crystal, space group, system, functional, remark, result
monoclinic HfO2, "P21/c, No. 14", "indium atom occupying a hafnium lattice site paired with a tantalum atom occupying a hafnium lattice site, ground-state structure at each charge state q", DD-r²SCAN, not checked against measurements, "E(0/+) - E_VBM 0.85 eV; pressure coefficient of the (+1/0) transition level relative to the valence band maximum -4 meV/GPa; pressure coefficient of the (+1/0) transition level relative to the conduction band, as depth below the CBM 12 meV/GPa"
free-standing monolayer 2H-MoS2 with Se replacing S next to a vacancy of S in the opposite S plane, -, -, DFT-HSE06, such values missed their lab check, E(0/+) - E_VBM -0.13 eV; E_CBM - E(0/+) 2.35 eV; defect level ε(+1/0) with respect to the vacuum level -6.50 eV; E(-/0) - E_VBM 1.74 eV; E_CBM - E(-/0) 0.48 eV; defect level ε(0/-1) with respect to the vacuum level -4.64 eV
cubic copper oxide (Cu2O), "Pn-3m, No. 224", "chlorine atom occupying an oxygen lattice site paired with an oxygen vacancy defect, ground-state structure at each charge state q", DFT-HSE06, one charge is only metastable; not checked against measurements, "E(-/0) - E_VBM 1.43 eV; pressure coefficient of the (0/-1) transition level relative to the valence band maximum -16 meV/GPa; pressure coefficient of the (0/-1) transition level relative to the conduction band, as depth below the CBM 40 meV/GPa"
ferroelectric LiNbO3, R3c, Pb on Li's site, DFT-HSE06, "spin-orbit coupling matters here, and is left out; the host's gap is unsure", E(+/3+) - E_VBM 2.63 eV; E_CBM - E(+/3+) 2.50 eV
zinc telluride (ZnTe), -, palladium atom occupying a zinc lattice site, DFT-HSE06, "spin-orbit coupling matters here, and is left out; less sure for a partly filled d or f shell", E(-/0) - E_VBM 0.77 eV; E_CBM - E(-/0) 1.56 eV; E(2-/-) - E_VBM 1.61 eV; E_CBM - E(2-/-) 0.72 eV
monoclinic gallium aluminum nitride (GaAl7N8), "Cm, No. 8", "platinum atom occupying a gallium lattice site, alloy with an ordered atomic arrangement", G0W0 from r²SCAN + r²SCAN relaxation energies, "spin-orbit coupling matters here, and is left out; less sure for a partly filled d or f shell; a charge may not be stable; an unsure finite-size correction; the host's gap may be too narrow; not converged with the cell's size; not checked against measurements", E(2+/3+) - E_VBM 0.07 eV
P on N's site beside a vacancy of N in free-standing monolayer h-BN, -, -, DFT-HSE06, such values missed their lab check, E(0/+) - E_VBM 1.72 eV; defect level ε(+1/0) with respect to the vacuum level -4.84 eV; E(-/0) - E_VBM 3.96 eV; defect level ε(0/-1) with respect to the vacuum level -2.61 eV
an extra Ru atom in amorphous Y2O3, -, mean over cells' lowest sites, DFT-r2SCAN, not checked against measurements; a learned potential made the glass; charge or spin leaves the guest in some cells, E(-/0) - E_VBM 3.71 eV